Calculations on I4/mmm Bi2O2Te(103) on P21/c ZnAs2(010) with r²SCAN+rVV10 with HSE06 band edges yield a valence band offset Ev(film) − Ev(substrate) of 0.52 eV. With r²SCAN+rVV10, we obtain for BaMg2Bi2 (10-11) [P-3m1] on top of PtS (110) [P42/mmc] a work of separation W_sep of 1.48 J/m^2, a shortest film–substrate distance of 2.43 Å and an interface dipole barrier of -1.73 eV. With r²SCAN, we obtain for c-BN (001) with a TiSi2 overlayer a specific interface energy γi of 3.75 J/m^2. With r²SCAN with HSE06 band edges, we obtain for diamond (110) with a Sn overlayer (remark: this method failed its lab check) an n-type SBH of 4.14 eV and a p-type SBH of 1.16 eV. Calculations on K-doped Rh at 900 K with r²SCAN yield a ΔG_seg at grain boundaries of -1.719 eV, a GB segregation energy at the energetically preferred site of -2.074 eV and a ΔV per solute atom of 8.984 Å^3. Calculations on AlGaN2 (000-1) with an Os overlayer with r²SCAN with HSE06 band edges (remark: this method failed its lab check) yield an n-type SBH of 2.20 eV and a p-type SBH of 1.99 eV. Calculations on the junction between In0.5Ga0.5As0.1875P0.8125 and In0.75Al0.1875Ga0.0625P on GaAs(001) with HSE06 with spin–orbit coupling yield a conduction band offset Ec(second layer) − Ec(first layer) of 0.050 eV, a valence band offset Ev(first layer) − Ev(second layer) of 0.146 eV, a theoretical energy gap of the first layer of 1.694 eV and a theoretical energy gap of the second layer of 1.890 eV. With r²SCAN with HSE06 band edges, we obtain for CdZnTe2 (001) with a VAu2 overlayer (remark: this method failed its lab check) an n-type SBH of 0.65 eV and a p-type SBH of 0.83 eV. Calculations on YIr2 on α-Ga2O3(0001) with r²SCAN with HSE06 band edges (remark: this method failed its lab check) yield an n-type SBH of 0.59 eV and a p-type SBH of 4.04 eV. With r²SCAN+rVV10, we obtain for NdMg2 (100) [Fd-3m] on top of NbRh3 (100) [Pm-3m] a work of separation W_sep of 3.54 J/m^2, a shortest film–substrate distance of 2.65 Å and a Φ(film) − Φ(substrate) of -1.56 eV. With r²SCAN+rVV10 with HSE06 band edges, we obtain for R-3m Bi2Te2Se(0001) on C2/m Ga4GeO8(20-1) a valence band offset Ev(film) − Ev(substrate) of 4.18 eV. With r²SCAN+rVV10, we obtain for Ge3N4 (10-10) [P31c] on top of BiSe2 (100) [C2/m] a work of separation W_sep of 1.21 J/m^2, a shortest film–substrate distance of 2.18 Å and an interface dipole barrier of -0.26 eV.